DFT results

crystal & symmetry & system & functional & remark & result \\
\hline
amorphous indium gallium zinc oxide with an atomic ratio of In:Ga:Zn = 1:1:4 & - & O atom (bonded to 1 In, 1 Ga and 1 Zn; 3.84 Å from the defect) at interstitial H (charge +1; as a hydroxyl; nearest metals Ga at 2.4 Å, Zn at 2.6 Å, In at 2.6 Å, Ga at 3.1 Å and Ga at 3.5 Å) & r2SCAN & such values missed their lab check; a learned potential made the glass & ¹⁷O QCC (C_Q) 5.27 MHz; electric field gradient asymmetry parameter 0.53 \\
V_O+2F near the interface of a-SiO$_2$ on a-InGaZnO$_4$ (model 2) & - & at a depth of 1.8 Å in amorphous SiO$_2$ from interface 2 & HSE06 & one site in one model & net spin polarization N↑ − N↓ in charge state 0 0.00 Bohr magnetons \\
non-crystalline SiO$_2$ having 1.4 free OH groups per nm² of surface & - & one impact of a neutral 50 eV Ar atom, incident at 30° from the normal, on a line that passes 1.84 Å from O 1.0 Å below the top and 1.53 Å from O 2.8 Å below the top, slab at 0 K, depths below the host's highest atom, negative above it & r2SCAN molecular dynamics & the slab is thin for this impact; one trajectory, not a mean; a learned potential made the glass & depth coordinate of the projectile at time 0.8 fs -1.32 Å; depth coordinate of the projectile at time 5 fs -0.76 Å; depth coordinate of the projectile at time 9.2 fs -0.20 Å; depth coordinate of the projectile at time 13.4 fs 0.37 Å; depth coordinate of the projectile at time 17.7 fs 0.93 Å; depth coordinate of the projectile at time 22.1 fs 1.49 Å \\
fluorinated α-Al$_2$O$_3$ (0001) surface with an F coverage of 15.3 nm⁻² & - & reaction AlCl2* + F* + HCl(g) → AlCl3* + HF(g) at a top Al atom (originally bonded to 3 O and 3 F), lateral cell area of 1.37 nm² & RPBE//r2SCAN+rVV10 & not checked against measurements; a state may be metastable & reaction energy of the ligand's uptake 1.59 eV \\
a free-standing (0001) film of 9 cation layers cut from layered hexagonal (P63/mmc) AlN & - & indexed on a 3.3 × 3.3 × 4.1 Å cell, bare & r2SCAN on r2SCAN+rVV10 geometries & not checked against measurements & surface energy σ (mean of both faces) 0.96 J m⁻²; formation energy E$_f$ with respect to bulk wurtzite (P63mc) 346.6 meV per cation; energy of the crystal that it was cut from relative to the bulk wurtzite (P63mc) phase 221.8 meV per cation; absolute value of the vacuum-level discontinuity across the film 0.00 eV \\
single Ru adatom on a pseudomorphic Al monolayer on Ru(0001) & - & - & r2SCAN+rVV10 & this method missed its lab check on metal adatoms; the added element's arrangement is assumed & adsorption energy referenced to the isolated gas-phase atom (negative if bound) -5.194 eV \\
hafnium zirconium oxide HfZrO$_4$ & No. 7 & pair made of a native O interstitial and a native O interstitial, polar orthorhombic phase, Hf and Zr in alternate (001) planes, charge -1, spin 1/2, about C1 symmetry, nucleus: Zr with 9 O at 2.04 to 2.82 Å, 2.1 Å from the atom with the most spin & PBEsol on HSE06 geometries & this charge is never the stable one & quadrupolar coupling constant of ⁹¹Zr 30.7 MHz; net spin within the atom's Voronoi cell -0.010 electrons \\
substitutional N at the O site in a-InGaZnO with In:Ga:Zn = 3:1:2 & - & at an O site originally bonded to Zn at 1.94 Å, Ga at 1.95 Å, Zn at 2.06 Å, In at 2.24 Å, Fermi level at the conduction band minimum, against ½N2 and ½O2 & r2SCAN & a learned potential made the glass; not checked against measurements, and a related check on crystals missed; a single hole may be bound too weakly; one site in one model; may include the glass's own relaxation & E$_f$ (q = 0) 4.46 eV \\